compound & symmetry & system & functional & mean density of states in a window of roughly ±0.4 eV centred on E$_{F}$ [states/eV per atom] \\
\hline
Ag9Al5Zn & R3 & - & BEEF-vdW & 0.299 \\
Ge$_{5}$Si$_{8}$C & R3m, rhombohedral & -3% biaxial strain in the (0001) plane, other dimensions held & r2SCAN+rVV10 & 0.078 \\
Al$_{3}$B$_{3}$Sb$_{4}$As$_{2}$ & P3m1, trigonal & -2.4% biaxial strain in the (0001) plane & MN15-L & 0.117 \\
TiAlCu$_{3}$ & R$\bar{3}$m, rhombohedral & R-3m order with 37% unlike pairs & PBEsol & 0.574 \\